Task: estimate the DFT-PBEsol result for hexagonal CaCo5 (space group #191) ([11-20], [1-100] shear strain component = +2.4%).
Answer: magnetic moment per atom 1.29 μB/atom

Q: What does DFT-PBEsol give for La2Mo2C3 (space group C2/m) (+3% biaxial strain in the (100) plane)?
A: The ΔE vs. the undeformed cell is 13.83 meV per atom and the mean in-plane stress σ_∥ (positive = tensile) is 4.457 GPa.

Task: estimate the BEEF-vdW result for cubic VCd3 (space group #221) (uniaxial strain ε = -1.5% along [110]) (remark: not the ground state).
Answer: computed energy gap 0.00 eV

Task: estimate the DFT-HSE06 result for monoclinic InScSe2 (space group #12) (remark: doubtful: it includes the strain energy of another functional's geometry).
Answer: enthalpy of formation -1.32 eV per atom

Q: What does TM give for orthorhombic Sr2SiS4 (space group #40) (remark: doubtful)?
A: The electron effective mass is 0.94 m₀.

Q: What does DFT-HSE06 give for tetragonal VIrCoGe (space group #99) (remark: doubtful: the cell is unstable against strain in DFT)?
A: The c11 is 223.0 GPa, the c12 is 303.3 GPa, the c13 is 146.1 GPa, the c33 is 468.0 GPa and the c44 is 49.51 GPa.

Q: What does r2SCAN+D3(BJ) give for monoclinic PdHF6 (space group #12) ((001) plane strained biaxially by +0.75%)?
A: The atomic volume is 11.7 Å^3/atom.

Q: What does DFT-PBEsol give for tetragonal Cu5Al2 (space group #139) (pressurized to 2.5 GPa)?
A: The optical reflectance for 589 nm light is 65.41 %, the refractive index at 589 nm is 1.369, the extinction coefficient κ (λ = 589 nm) is 3.196, the refractive index at 193 nm is 1.260 and the extinction coefficient κ (λ = 193 nm) is 1.946.